Calculated properties

Compound  Symmetry  System  Theory  Remark  Result
monoclinic ZrO₂  -  Y substituting for Zr, charge -1, atom: O with 2 Zr at 2.00 to 2.10 Å and 1 Y at 2.18 Å, 2.2 Å from the defect  PBEsol ΔSCF on r²SCAN geometries  such values missed their lab check  core-level O 1s binding-energy shift (relative to the same site in the perfect crystal) -0.45 eV; core-level O 1s binding-energy shift (relative to the mean over O's sites in the perfect crystal) -0.67 eV
Si(110), with one H on each top Si atom, after adsorbing 1.6 HF per nm²  -  1.25 nm² cell  r²SCAN+rVV10  a rebuilt layer, which a real surface needn't reach; this method missed its lab check on level shifts  shift of the vacuum level from the unmodified surface (against the potential deep in the slab) 0.37 eV
dissociation step *CHCHCH → *C₂H₂ + *CH on the (110) facet of Mo  -  -  optB88-vdW//rev-vdW-DF2  the same calculation in rev-vdW-DF2 missed its lab check  activation barrier from the adsorbed reactant 0.18 eV
gaseous GeCl2(OAc)  -  name: (acetato)dichlorogermanium  ωB97M-V//ωB97X-D3(BJ)  not checked against measurements  adiabatic electron affinity 3.76 eV
amorphous oxide of In and Ga in the atomic ratio 1:1  -  O atom (bonded to 1 In and 2 Ga at 1.86 to 2.18 Å), quenched, defect-free, sample ID 4  HSE06 on r²SCAN geometries  such values missed their lab check; a learned potential made the glass  quadrupole coupling C_Q of ¹⁷O 6.89 MHz
amorphous In-Zn oxide (In:Zn = 1:5)  -  Zn atom (bonded to 4 O; 2.92 Å from the defect) at interstitial H (charge -1; as a hydroxyl; nearest metals Zn at 2.4 Å, Zn at 2.4 Å, Zn at 2.6 Å, Zn at 2.8 Å and Zn at 2.9 Å)  r2SCAN  such values missed their lab check; a learned potential made the glass; it may ionize in a larger cell; metals trap two of the electrons, and in HSE06 such forms are almost never as stable as charge +1; includes a lasting rearrangement of the glass  quadrupole coupling C_Q of ⁶⁷Zn -28.4 MHz; field-gradient asymmetry η 0.89
fluorinated α-Al2O3(0001), with 10.2 F per nm²  -  reaction Al* + pyridine(g) → Al(py)* (py = pyridine) at a top Al atom (originally bonded to 3 F and 3 O), in a rebuilt form of the surface, 1.37 nm² cell  HSE06-D3(BJ)//r²SCAN+rVV10  not checked against measurements; a state may be metastable; the starting site has a lower form; the surface has many rebuilt forms, and lower ones may exist  reaction energy of the ligand's uptake -2.45 eV
gas-phase fragmentation of InH(NH₂)⁺ to H⁺ and neutral In(NH₂)  -  -  ωB97M-V//ωB97X-D3(BJ)  not checked against measurements; a structure keeps a stray imaginary mode  dissociation energy at 0 K 7.95 eV
vacancy of B in free-standing monolayer h-BN  -  -  r²SCAN+rVV10  the conduction band edge is a weakly bound state; such values missed their lab check  transition level below conduction band (0/-1) 3.48 eV; transition level below conduction band (-1/-2) -0.36 eV
bare amorphous InGaZnO₄ substrate  -  surface Zn atom (bonded to 3 O, and to Br of the adsorbate; 1.5 Å below the adsorbate-free surface's top heavy atom; one of 2 alike) beside reacted HBr (split into Br (on Zn) and H (on O)), at a coverage of 0.86/nm²  r²SCAN+rVV10  one small patch, and a learned potential made the glass; other products may be lower  shortest bond length Zn-O 1.95 Å; longest bond length Zn-O 2.05 Å; bond length Zn-Br (to the adsorbate) 2.44 Å
bare Co(0001)  -  ordered monolayer of the thiol C4H10S (R-SH → RS* + ½ H2, R = butyl), 5.44 molecules per nm², 2 per cell  r²SCAN+rVV10 on rev-vdW-DF2 geometries  this kind of calculation missed its lab check; such changes were mostly too negative  change in work function on coating -1.69 eV
amorphous HfO₂ film surface with an areal OH density of 6.7/nm²  -  reaction pyrrole → NC4H4* + H* (by N-H scission), supercell area 1.19 nm², p_gas = 10 Pa  transition-state theory on rev-vdW-DF2//r²SCAN+rVV10  this method missed its lab check on sticking probabilities; a higher saddle may lie on the way; an approximate top, which may be no true saddle; one patch of a glass that a learned potential made; the product can fall back, so it assumes a further step that takes 1 s; with estimated vibrations  log10 of the net rate per site in s⁻¹, ignoring competing reactions (150 °C) -7.2; log10 of the net rate per site in s⁻¹, ignoring competing reactions (250 °C) -8.3; log10 of the net rate per site in s⁻¹, ignoring competing reactions (350 °C) -9.0; log10 of the net rate per site in s⁻¹, ignoring competing reactions (450 °C) -9.5
reaction RuCp(CO)* → Ru(CO)* + (Cp)* on Ru(0001)  -  -  optB88-vdW//rev-vdW-DF2  this method puts whole depositions too far uphill  reaction energy (each species adsorbed separately) 0.17 eV
the reaction CH3NCH2* → CH3NCH* + H* on Si-terminated TiSi(210) (axes b < c < a)  -  -  rev-vdW-DF2  this method missed its lab check  activation barrier from the adsorbed reactant 0.74 eV; energy of the transition state relative to the gas-phase reactant -0.99 eV
a-In–Ga–Zn–O with cation ratio In:Ga:Zn = 1:1:4  -  Zn atom (neighbours O at 1.92, 1.95 and 1.96 Å; nearest metal Ga at 2.70 Å; 1.92 Å from the defect) at an O vacancy (charge +1; the missing O was bonded to 1 In and 2 Zn; nearest metals Zn at 1.8 Å, In at 1.9 Å, Zn at 1.9 Å, Zn at 2.9 Å and In at 3.0 Å)  LAK on r²SCAN geometries  not checked against measurements; a learned potential made the glass; the isotropic part lacks core polarization; this form is never the stable one in HSE06  isotropic ⁶⁷Zn hyperfine coupling 32.4 MHz; principal ⁶⁷Zn hyperfine value (smallest in size) 23.3 MHz; principal ⁶⁷Zn hyperfine value (middle in size) 27.4 MHz; principal ⁶⁷Zn hyperfine value (largest in size) 46.5 MHz
rutile TiO2  P42/mnm  interstitial H next to interstitial H, charge +2, C1 symmetry, local vibrational mode: the 2nd highest of 4, mainly a stretch of O-H  r2SCAN  the perfect host has unstable modes in r2SCAN  harmonic wavenumber 3491 cm-1; harmonic wavenumber (D in place of H at both of the defect's H) 2540 cm-1; harmonic wavenumber (¹⁸O in place of ¹⁶O at an O 0.98 Å from the defect's H) 3480 cm-1